Simulation summary

[rev-vdW-DF2] ZrH4 in C2/c: calculated lowest direct bandgap = 3.645 eV
[PET-OMat-S (machine-learned potential)] tetragonal Sr₂FeVO₆ in P4/mmm: bulk modulus B = 140 GPa
[SevenNet-0 (machine-learned potential)] MnPdNi2 in I4/mmm: lowest ω_opt(Γ) (< 0 if imaginary) = 109.1 cm^-1
[rev-vdW-DF2] PtMoSe4 in P2/m, at 1 GPa: volume per atom = 21 Å³ per atom
[r2SCAN] orthorhombic KNa₄MnO₄ in Pmn2₁: total magnetic moment per atom = 0.4 μB per atom
[PBE] WHfCSi in R3m (remark: doubtful): density of states N(E) averaged over approximately EF ± 0.2 eV = 0.336 states/eV per atom
[SevenNet-0 (machine-learned potential)] trigonal Ti₆C₅N in P3̄m1: formation energy = -1.1 eV per atom
[PBE] InGa2AlAs4 in Cm: formation energy = -0.3 eV per atom